compound  system  theory  ¹⁷O isotropic hyperfine coupling constant [MHz]  anisotropic part b of the ¹⁷O hyperfine interaction (A∥ = a_iso + 2b) [MHz]  electric quadrupole interaction constant eQV_zz/h of O-17 [MHz]  ∫(ρ↑ − ρ↓) dV over the atom's Voronoi cell [electrons]
monoclinic hafnium dioxide  yttrium atom occupying a hafnium lattice site neighboring a niobium atom occupying a hafnium lattice site, charge +1, spin 1/2, about C1 symmetry, nucleus: O with 3 Hf at 2.06 to 2.17 Å, 2.62 Å from the atom with the most spin  DD-PBE0 on HSE06 geometries  -15.1  -16.3  -1.45  0.096